Computed values

## the gas-phase reaction Sc(iPr)Cl2 → ScCl2 + iPr
a collision-limit estimate on PBE0-D3(BJ) results
remark: not checked against measurements
common logarithm of an upper bound on the high-pressure-limit rate constant in s⁻¹ at 200 °C: -8.8
common logarithm of an upper bound on the high-pressure-limit rate constant in s⁻¹ at 300 °C: -4.0
common logarithm of an upper bound on the high-pressure-limit rate constant in s⁻¹ at 400 °C: -0.6

## gas-phase reaction TiCp(OH)3 → TiCp(OH)2 + OH
a collision-limit estimate on PBE0-D3(BJ) results
remark: not checked against measurements
common logarithm of an upper bound on the high-pressure-limit rate constant in s⁻¹ at 200 °C: -23.4
common logarithm of an upper bound on the high-pressure-limit rate constant in s⁻¹ at 300 °C: -16.2
common logarithm of an upper bound on the high-pressure-limit rate constant in s⁻¹ at 400 °C: -11.2

## the gas-phase reaction In(acac)3 → In(acac)2 + acac, acac: acetylacetonato
a collision-limit estimate on PBE0-D3(BJ) results
remark: not checked against measurements
common logarithm of an upper bound on the high-pressure-limit rate constant in s⁻¹ at 200 °C: -17.7
common logarithm of an upper bound on the high-pressure-limit rate constant in s⁻¹ at 300 °C: -10.8
common logarithm of an upper bound on the high-pressure-limit rate constant in s⁻¹ at 400 °C: -5.9

## gas-phase reaction MoEt5 → MoEt4 + Et
a collision-limit estimate on PBE0-D3(BJ) results
remark: not checked against measurements
common logarithm of an upper bound on the high-pressure-limit rate constant in s⁻¹ at 200 °C: 9.8
common logarithm of an upper bound on the high-pressure-limit rate constant in s⁻¹ at 300 °C: 11.7
common logarithm of an upper bound on the high-pressure-limit rate constant in s⁻¹ at 400 °C: 13.0